Computed values

NaFeAlH6 in P312 (+1.5% biaxial strain in the (0001) plane, other dimensions held) was studied in DFT (PBEsol), where its me* equals 1.07 mₑ.
MnCo3Ga2 in P-3m1 was studied in PBEsol+DMFT, where its calculated band gap equals 0.00 eV.
Within rev-vdW-DF2, Hg3Bi2S2Cl8 in C2/m (+0.8% biaxial strain in the (100) plane) is found to have a strain energy per atom of 0.316 meV per atom and an average of the two in-plane principal stresses (tension taken as positive) of 0.361 GPa.
SnPb2STe2 in C2/c was studied in PET-OMat-S (machine-learned potential), where its bulk modulus equals 43 GPa.
Within MACE-MPA-0 (machine-learned potential), NbIr2Fe in Cmcm is found to have a bulk modulus of 262 GPa.
Within PET-OMAD-S+D3(BJ) (machine-learned potential), Al2GaTe3 in C2/m (remark: without LO-TO splitting) is found to have a highest optical phonon frequency at Γ of 414 cm^-1.
ZrSn3S7Te in P3m1 (-0.8% uniaxial strain along [1-100]) was studied in DFT (LDA), where its density of electronic states g(E) within roughly 0.4 eV on either side of the Fermi level equals 0.168 states/eV per atom.
Within HSE06@PBE, W2S3Se in Cm (+2.4% biaxial strain in the (100) plane, other dimensions held) is found to have a calculated minimum direct band gap of 1.910 eV.